Crystal, Space group, Case, experiment, Functional, Remark, Result
TaWAs2, Pmm2, -1% uniaxial strain along [001], -, BLYP, -, electronic DOS in a window of about ±0.2 eV centered on the Fermi energy 0.401 states/eV per atom; mean magnitude of the group velocity on the Fermi surface 4.472 10⁵ m/s
SrPbCrNbO6, "F-43m, #216", -, -, PBEsol, -, largest local spin magnetic moment μ_spin 2.540 μ_B
Rh4SnAs, "R-3m, #166", -, -, r²SCAN+rVV10, doubtful: it includes the strain energy of another functional's geometry, ΔHf -0.32 eV atom⁻¹
SbTaO4, "I-4m2, #119", -, "SbTaO4 (stibiotantalite, Pna21): density 7.46 g/cm³", PBEsol, -, cell parameter a 3.964 Å; lattice parameter c 11.41 Å; density 6.791 g/cm^3; avg. NN distance rNN 2.024 Å